First-principles data

Calculations on monoclinic Rb3HfF7 [Cm, #8] with r2SCAN yield a Rb 4p PDOS per atom integrated over occupied states of 6.0, a mean energy of the filled rubidium 4p states measured from the valence band edge of -6.91 eV, a Hf 5d PDOS per atom integrated over occupied states of 1.4, a mean energy of the filled hafnium 5d states measured from the valence band edge of -2.27 eV, a F 2p PDOS per atom integrated over occupied states of 5.7 and a mean energy of the filled fluorine 2p states measured from the valence band edge of -1.15 eV.